DFT results

detailed balance with unit sticking on rev-vdW-DF2 gives chd adsorbed on Al-terminated γ-TiAl(110) (chd: 1,3-cyclohexadiene) (remark: this method missed its lab check on binding energies) a base-10 logarithm of the desorption rate constant in s⁻¹ at 200 °C of 9.7, a base-10 logarithm of the desorption rate constant in s⁻¹ at 300 °C of 10.7 and a base-10 logarithm of the desorption rate constant in s⁻¹ at 400 °C of 11.4.

detailed balance with unit sticking on rev-vdW-DF2 predicts that the (CH₃)₃CNH₂ adsorbate on Cu(111) (remark: this method missed its lab check on binding energies) has a base-10 logarithm of the desorption rate constant in s⁻¹ at 200 °C of 8.1, a base-10 logarithm of the desorption rate constant in s⁻¹ at 300 °C of 9.6 and a base-10 logarithm of the desorption rate constant in s⁻¹ at 400 °C of 10.6.

detailed balance with unit sticking on optB88-vdW//rev-vdW-DF2 gives Al(CH3CH(CH2)CH3)2(CH2CHCH2) adsorbed on Al/Rh-terminated RhAl(110) (remark: the same calculation in rev-vdW-DF2 missed its lab check on binding energies; a bond is so stretched that an adsorbate may be little more than its pieces) a base-10 logarithm of the desorption rate constant in s⁻¹ at 200 °C of -8.7, a base-10 logarithm of the desorption rate constant in s⁻¹ at 300 °C of -3.9 and a base-10 logarithm of the desorption rate constant in s⁻¹ at 400 °C of -0.5.

detailed balance with unit sticking on optB88-vdW//rev-vdW-DF2 predicts that Ni(iPr-amd)2 adsorbed on Si-terminated NiSi2(111) (iPr-amd: N,N'-diisopropylacetamidinate) (remark: the same calculation in rev-vdW-DF2 missed its lab check on binding energies) has a base-10 logarithm of the desorption rate constant in s⁻¹ at 200 °C of -13.7, a base-10 logarithm of the desorption rate constant in s⁻¹ at 300 °C of -7.6 and a base-10 logarithm of the desorption rate constant in s⁻¹ at 400 °C of -3.3.